{"formula": "Hg₂In (100)", "sg": "I4/mmm", "case": "7.3 Å film", "xc": "PET-OMat-S (machine-learned potential)", "surface formation energy [J/m2]": 0.27}
{"formula": "CoPd", "sg": "C2/m", "xc": "DFT (PBE)", "minimum atomic pair distance r_min [Å]": 2.463}
{"formula": "cubic GeTe", "sg": "Fm-3m", "case": "(100) surface, 12.0 Å film", "xc": "DFT (PBE)", "remark": "doubtful: the cells may differ in a second way, such as a distortion that only some of them made, so their differences needn't come from the stated change", "E_vac − E_VBM [eV]": 4.31}
{"formula": "PtSn4", "sg": "Ccce", "case": "(001) surface, 9.8 Å film", "xc": "DFT (PBE)", "near-Fermi-level density of states (DOS, window half-width ≈ 0.2 eV) [states/eV per atom]": 0.529}